Computed values

1. β-silicon nitride, -0.8% biaxial strain parallel to (11-20): DFT (PBEsol) strain perpendicular to the (11-20) plane 0.597 %
2. GeBi<sub>2</sub>S<sub>2</sub>Te<sub>2</sub> (I-4m2), at 8 gigapascals: DFT (PBEsol) lattice parameter a 5.678 angstrom, lattice constant c 10.42 angstrom, calculated density 8.008 g cm⁻³, average nearest-neighbor distance 2.691 angstrom, smallest first-neighbour distance of tellurium 2.893 angstrom, distance from Te to its farthest first-shell neighbor 3.160 angstrom